At the r2SCAN level, an O atom (bonded to 1 In and 2 Zn; to 1 In, 1 Ga and 2 Zn without the defect; 2.80 Å from the defect) at an O vacancy holding one H (charge +1; as H on metal; the missing O was bonded to 1 In, 1 Ga and 1 Zn; nearest metals Ga at 1.9 Å, Zn at 2.3 Å, In at 2.6 Å, Zn at 3.0 Å and In at 3.5 Å) in amorphous mixed oxide of indium, gallium and zinc in the atomic proportions 4:2:3 (remark: not checked against measurements; a learned potential made the glass; without the cell's charged background, about 0.2 eV higher per unit of positive charge; with the core hole its sign may differ) shows an initial-state contribution to the O 1s binding energy shift from the average over O atoms in the defect-free film of -0.58 eV and an initial-state contribution to the O 1s binding energy shift, referenced to the same atom with no defect present of -0.01 eV.

According to RPBE on r2SCAN+rVV10 geometries, Ni single atom on pristine 1H-phase WSe2 monolayer, free-standing (remark: not checked against measurements) has a penetration barrier through the sheet from the landing site of 1.76 eV.

According to ωB97M-V//r2SCAN+rVV10, the reaction O-H* + O-Hf(MeCp)2(OMe)* → (O)2Hf(MeCp)2* + MeOH (later ligand exchange; following O-H* + Hf(MeCp)2Me(OMe) → O-Hf(MeCp)2(OMe)* + CH4; the grafted Hf is bonded to one O of the surface) on hydroxylated monoclinic HfO2(-111), with 2.3 terminal OH and 2.3 bridging OH per nm² (1.31 nm² cell) (remark: r2SCAN+rVV10 missed its lab check on barriers; other bonds change too) has an energy barrier of 1.52 eV, a reverse reaction barrier relative to the adsorbed product state of 0.00 eV and an overall barrier height, largest energy difference between any state and a later, higher one, counting desorption of 2.07 eV.

According to r2SCAN+rVV10, AP-stacked bilayer ZrSe2 along the sliding path from AbC AcB to AbC BaC (at 4 GPa vertical pressure, sites listed from the bottom up, capitals for anions) (remark: not checked against measurements) has a formation energy of a shear domain wall within the FK model of 1.070 eV/nm, a tensile-type domain boundary energy (Frenkel-Kontorova) of 1.682 eV/nm and a tensile soliton width (Frenkel-Kontorova model) of 4.27 nm.

At the PBEsol ΔSCF on r2SCAN+rVV10 geometries level, a C atom (in C2H6Al; bonded to 3 H and Al; one of 2 alike) of the adsorbed product of the step O-SiMe3* + AlMe3 → O-AlMe2* + SiMe4 (earlier: SiMe3(NMe2) binds at O-H and loses NMe2 as HNMe2) on (101)-oriented α-cristobalite SiO2 with a single-silanol surface concentration of 4.9 × 10¹⁴ cm⁻² (adsorbate coverage of 0.61 per nm²) (remark: its lab check passed, but had no case like this; the product may have lower forms) shows a C 1s core ionization energy (relative to the vacuum level of the surface with no adsorbate, calibrated using one experimental peak) of 289.16 eV.

According to optB88-vdW//rev-vdW-DF2, the reaction Al(CH3CH(CH2)CH3)2(EtCp)* → Al(CH3CH(CH2)CH3)2* + (EtCp)* on Al/Ir-terminated IrAl(110) (remark: the same calculation in rev-vdW-DF2 missed its lab check; no saddle was found on the path) has a maximum energy along the proposed reaction path, relative to the adsorbed reactant of 0.34 eV and an E_max(proposed path) − E(gas-phase reactant) of -2.77 eV.

At the r2SCAN level, the Ni_Al defect in cubic Mo3Al (space group Pm-3n) (remark: not checked against measurements) shows an E_f − E_f,min for Ni sites, Mo-rich limit bounded by zero native defect formation energy of 0.00 eV, an E_f − E_f,min for Ni sites, Al-rich limit bounded by zero native defect formation energy of 0.87 eV and a ΔEf relative to the most stable Ni site (midpoint chemical potentials) of 0.00 eV.

According to r2SCAN+rVV10, the reaction Si-O + NH3 → Si-NH2 + H-O of one molecule with one Si-O bond in amorphous MgSiO3 network (at one 1.65 Å bond picked for a low transition state, with the attacked Si bonded to 4 O, and the leaving O to 1 Si and 2 Mg at angles of 93° and 113° to the bond, at the transition state) (remark: a learned potential made the glass; other bonds change too; the highest of 2 saddles) has a Si–O distance for the scissile bond (attacked to departing atom) of 2.20 angstrom, a r(Si_attacked–N_molecule) of 1.83 angstrom, a r(N_mol···H_transferred) of 2.19 angstrom and a leaving O–transferred H separation of 0.97 angstrom.

According to ωB97M-V//ωB97X-D3(BJ), gaseous SiF(NMe2)2 (name: bis(dimethylamido)fluorosilicon) has a weight of Si-centered 3p orbitals in the vertical-ionization hole orbital of 35 %, a weight of Si-centered 3s orbitals in the vertical-ionization hole orbital of 22 %, a weight of N-centered 2p orbitals in the vertical-ionization hole orbital of 22 %, a weight of F-centered 2p orbitals in the vertical-ionization hole orbital of 5 %, a weight of C-centered 2p orbitals in the vertical-ionization hole orbital of 4 % and a weight of H-centered 1s orbitals in the vertical-ionization hole orbital of 4 %.

According to RPBE, Cl substituting for Al at the Σ5 (310)[001] symmetric tilt grain boundary in L12 Al3Sc (one solute atom per 1.06 nm²) (remark: not checked against measurements) has a minimum segregation energy over all sites, relative to a substitutional site in bulk Al3Sc (negative if bound) of -1.76 eV.

According to RPBE ΔSCF on r2SCAN+rVV10 geometries, a surface Ru atom (bonded to 9 Ru, and to Cl of the adsorbate; level with the adsorbate-free surface's top heavy atom; one of 4 alike) beside intact adsorbed MoO2Cl2 on pristine Ru(0001) (adsorbate coverage of 0.99 per nm²) (remark: its lab check passed, but had no case like this; partly dissociated, with a bond stretched by over 18%; at best metastable, as a reacted form is lower) has a Ru 3d5/2 core-level binding energy relative to EF (calibrated against one experimental peak) of 279.68 eV and a ruthenium 3d5/2 core-electron binding energy shift (ΔCEBE) from the same level in the substrate of -0.31 eV.

According to harmonic transition-state theory on RPBE//rev-vdW-DF2, the reaction Rh(CH3CH(CH2)CH3)F2* → Rh(CH3CH(CH2)CH3)F* + F* on Al/Rh-terminated RhAl(110) (remark: further bonds break past the saddle) has a log10 of the forward rate constant in s⁻¹ at 200 °C of 7.9, a log10 of the forward rate constant in s⁻¹ at 300 °C of 8.8, a log10 of the forward rate constant in s⁻¹ at 400 °C of 9.4 and a log10 of the reverse rate constant in s⁻¹ at 300 °C, per site at unit coverages of 7.4.

According to B2GP-PLYP-D3(BJ)//ωB97X-D3(BJ), SiCl3⁻ formation from Ga(SiCl3)Cl2 by gas-phase DEA with loss of neutral GaCl2 (remark: not checked against measurements) has a 0 K thermochemical limit for the reaction of 0.04 eV.

According to CCSD(T) with measured sublimation enthalpies and rev-vdW-DF2's formation energy of the solid, the reaction MoOCl4(g) + 5 SiH3N(CH3)2(g) → MoSi2(s) + 5 CH3NCH2(g) + 2 SiCl2(g) + SiO(g) + 10 H2(g) has a ΔH_rxn(298 K) of 5.16 eV.

According to HSE06 on r2SCAN geometries, an O atom (bonded to 2 Ga and 1 Zn; 3.42 Å from the defect) at interstitial H (charge -1; as a hydroxyl; nearest metals Ga at 2.4 Å, Ga at 2.6 Å, Ga at 2.6 Å, Ga at 2.8 Å and Zn at 2.8 Å) in amorphous gallium zinc oxide with an atomic Ga:Zn ratio of 5:1 (remark: such values missed their lab check; a learned potential made the glass; it may ionize in a larger cell; metals trap two of the electrons, and in HSE06 such forms are almost never as stable as charge +1; includes a lasting rearrangement of the glass) has a ¹⁷O C_Q of 5.24 MHz.

According to HSE06+rVV10 on r2SCAN+rVV10 geometries, single Al atom on freestanding 1T-SnS2 monolayer with two S vacancies at nearest sites on opposite faces (as-landed position, N_sheet = 46 with PBC) (remark: the spin state depends on the k-mesh) has an absolute HOMO level on the vacuum scale, atom side of -5.34 eV and an E_LUMO − E_vac (atom side) of -5.04 eV.